According to RPBE, Re segregated to the coincidence interface between Mo(110) and body-centered cubic Ta(110) (one solute atom per 0.63 nm², matched at 9:8 surface cells, rotated by 19.5°, Ta strained by 1.1% and 1.1%) (remark: the same calculation in r2SCAN missed its lab check; an idealized interface, with no sites tried inside the Ta; an atom of the conductor has entered the other material) has a free-surface minus interface segregation energy per solute atom (Rice-Wang, negative = embrittling), with the solute on the Ta fracture surface of 0.24 eV.
According to r2SCAN, Cl on the Al site at the (101)[010] symmetric tilt grain boundary in θ-CuAl2 (one solute atom per 0.92 nm²) (remark: not checked against measurements; a lower structure of the clean boundary exists) has a Rice-Wang strengthening energy per solute atom (positive = strengthening, negative = embrittling), solute in its most stable site on either fracture surface of -1.63 eV, a ΔW_sep per unit area with the solute on its preferred fracture surface, at the most stable site of -0.28 J/m^2 and an energy to transfer the solute from a substitutional site in bulk CuAl2 to its most stable site on either fracture surface of -2.76 eV.
According to r2SCAN, P solute at the fcc Cu Σ5 (001) twist grain boundary (one solute atom per 0.64 nm²) (remark: only its sign was checked against measurements) has a Rice-Wang strengthening energy per solute atom (positive = strengthening, negative = embrittling), solute in its most stable site on either fracture surface of -0.76 eV and a ΔW_sep per unit area with the solute on its preferred fracture surface, at the most stable site of -0.19 J/m^2.
At the r2SCAN level, Zn at the coincidence interface of Mo(001) with TiN(001) (one solute atom per 0.79 nm², matched at 8:9 surface cells, rotated by 45°, TiN strained by -0.7% and -0.7%) (remark: this method missed its lab check; an idealized interface, with no sites tried inside the TiN) shows a Δ(2γ_int) per solute atom in the Rice-Wang model, solute on the TiN fracture surface (negative = embrittling) of 2.53 eV and a ΔW_sep/A, solute on the TiN fracture surface of 0.51 J/m^2.
At the PBEsol level, interstitial H at the (131) twin boundary in C54 TiSi2 (one solute atom per 0.73 nm², with a the shortest axis and c the longest) (remark: not checked against measurements) shows a Rice-Wang strengthening energy per solute atom (positive = strengthening, negative = embrittling), solute in its most stable site on either fracture surface of -0.38 eV.
According to RPBE, tungsten at the coincidence-lattice interface of rhodium (111) with the oxygen-terminated (0001) face of α-quartz SiO2 (one solute atom per 0.81 nm², matched at 13:4 surface cells, rotated by 13.9°, SiO2 strained by -1.5% and -1.5%) (remark: the same calculation in r2SCAN missed its lab check; an idealized interface, with no sites tried inside the SiO2; the fracture surfaces are metastable; the bare oxygen-rich face may have a lower form) has a free-surface minus interface segregation energy per solute atom (Rice-Wang, negative = embrittling), with the solute on the Rh fracture surface of 0.92 eV.
At the RPBE level, S at the coincidence boundary between Rh (111) and TiN (001) (one solute atom per 1.00 nm², matched at 16:11 surface cells, rotated by 4.3°, TiN strained by 2.4% and -0.8%) (remark: the same calculation in r2SCAN missed its lab check; an idealized interface, with no sites tried inside the TiN) shows a Δ(2γ_int) per solute atom in the Rice-Wang model, solute on the TiN fracture surface (negative = embrittling) of -0.66 eV.
According to r2SCAN, C_i at the tetragonal WSi2(110)/Ta-terminated WC-type TaN(0001) coincidence-lattice interface (one solute atom per 0.71 nm², matched at 4:9 surface cells, rotated by 0.2°, TaN strained by 3.1% and 2.3%) (remark: this method missed its lab check; an idealized interface, with no sites tried inside the TaN; the host has moments that may be an artifact; the conductor would break within itself first) has a Δ(2γ_int) per solute atom in the Rice-Wang model, solute on the TaN fracture surface (negative = embrittling) of -1.18 eV and a ΔW_sep/A, solute on the TaN fracture surface of -0.27 J/m^2.
At the r2SCAN level, Ru→Al substitution (Ru in place of Al) at the Σ3 (112)[1-10] symmetric tilt GB in CsCl-structure IrAl (one solute atom per 0.88 nm²) (remark: not checked against measurements) shows a Rice-Wang strengthening energy per solute atom (positive = strengthening, negative = embrittling), solute in its most stable site on either fracture surface of 0.07 eV, a ΔW_sep per unit area with the solute on its preferred fracture surface, at the most stable site of 0.01 J/m^2 and an energy to transfer the solute from a substitutional site in bulk IrAl to its most stable site on either fracture surface of -1.21 eV.
At the PBEsol level, Ti segregant at the Ta-terminated Rh(111)/WC-type TaN(0001) coincidence interface (one solute atom per 1.00 nm², matched at 16:13 surface cells, rotated by 13.9°, TaN strained by 1.5% and 1.5%) (remark: the same calculation in r2SCAN missed its lab check; an idealized interface, with no sites tried inside the TaN; the conductor would break within itself first) shows a Δ(2γ_int) per solute atom in the Rice-Wang model, solute on the TaN fracture surface (negative = embrittling) of 2.42 eV.
At the r2SCAN level, Ti→Rh substitution (Ti in place of Rh) at the Σ3 (112)[1-10] symmetric tilt GB in CsCl-structure RhAl (one solute atom per 0.87 nm²) (remark: not checked against measurements) shows a Rice-Wang strengthening energy per solute atom (positive = strengthening, negative = embrittling), solute in its most stable site on either fracture surface of -0.84 eV, a ΔW_sep per unit area with the solute on its preferred fracture surface, at the most stable site of -0.15 J/m^2 and an energy to transfer the solute from a substitutional site in bulk RhAl to its most stable site on either fracture surface of -1.52 eV.
At the r2SCAN level, Cu at the Σ9 (221)[1-10] symmetric tilt grain boundary in fcc Al (one solute atom per 0.96 nm²) (remark: only its sign was checked against measurements) shows a free-surface minus interface segregation energy per solute atom (Rice-Wang, negative = embrittling), with the solute at its as-cleaved surface site of 0.58 eV and a W_sep(segregated) − W_sep(clean), as-cleaved solute position of 0.10 J/m^2.